Computed values

compound, symmetry, system, theory, E_form [eV]
C15 ZrZn2, Fd-3m, "neutral Zn-on-Zr antisite, 24-atom cell, Zr-rich", PET-MAD-S 1.6 (machine-learned potential), 1.20
orthorhombic Mn₃Sb₂Ta₃, Pmm2, "neutral antisite Mn on the Sb sublattice (site 1 of 2), 32-atom cell, chemical potentials of the pure elements", MACE-MPA-0 (machine-learned potential), 0.39
monoclinic Ge₂N₈Si₂SnZr, Pm, "neutral antisite Zr on the Si sublattice (site 2 of 2), 28-atom cell, chemical potentials of the pure elements", r²SCAN, 0.29
trigonal MoSe₃TeW, P3m1, "neutral antisite Se on the Mo sublattice, 24-atom cell, chemical potentials of the pure elements", rev-vdW-DF2, 4.64